Simulation summary

r²SCAN+rVV10 predicts that antipolar orthorhombic (Pbca) Hf0.5Zr0.5O2 (clamped to the polar phase's (011) plane at -1% biaxial strain, in its own lowest orientation, one quasi-random Hf16Zr16O64 cell) has a mean Bader charge on Hf atoms of 2.73 e, a mean Bader charge on Zr atoms of 2.69 e and a mean Bader charge on O atoms of -1.35 e.